DFT results

baddeleyite-type HfO2, S-Sn pair (S_{O}–Sn_{Hf}), charge -1, spin 1/2, on the O site with 3 Hf at a mean 2.08 Å, about C1 symmetry, nucleus: O with 3 Hf at 2.11 to 2.19 Å, 2.46 Å from the atom with the most spin
functional: DD-PBE0 on HSE06 geometries
remark: this charge is never the stable one
¹⁷O isotropic hyperfine coupling constant: -33.6 MHz
¹⁷O anisotropic HFCC A_aniso (A∥ = A_iso + 2A_aniso): -4.45 MHz
quadrupolar coupling constant χ of oxygen-17: -0.69 MHz
integrated spin magnetization in the atom's Voronoi volume: 0.044 electrons

theta-Al2O3, Mg-Mg pair (Mg_{Al}–Mg_{Al}), charge 0, spin 1, on the Al site with 6 O at a mean 1.93 Å and the Al site with 6 O at a mean 1.93 Å, about Ci symmetry, nucleus: O with 2 Al at 1.75 to 1.92 Å and 2 Mg at 2.01 to 2.06 Å, 2.83 Å from the atom with the most spin, mean of 2 alike
functional: r2SCAN on HSE06 geometries
remark: in a test radical the isotropic part was over 25% off the all-electron value
¹⁷O isotropic hyperfine coupling constant: -2.67 MHz
¹⁷O anisotropic HFCC A_aniso (A∥ = A_iso + 2A_aniso): -3.85 MHz